Crystal & Space group & Case & Method & Result & expt. \\
\hline
Ga3VO7 & R3m, #160 & +1% biaxial strain in the (11-20) plane & HSE06 & calculated lowest direct band-gap energy E_dir 4.994 eV & - \\
MoVS4 & P-6m2, #187 & - & r2SCAN+rVV10 & electronic density of states near the Fermi level (within about 0.2 eV) 0.155 states/eV per atom; degree of spin polarisation around E_F -70.09 %; max. atomic spin moment m_s 0.953 Bohr magnetons & - \\
CaPtAl & P-62m, #189 & - & HSE06 & bulk modulus 89 GPa & - \\
B1 InN & - & -3% uniaxial strain along [110] & r²SCAN & calculated lowest direct band-gap energy E_dir 1.293 eV & unstrained InN (wurtzite, P63mc): band gap 0.7 eV (298 K, approximate) \\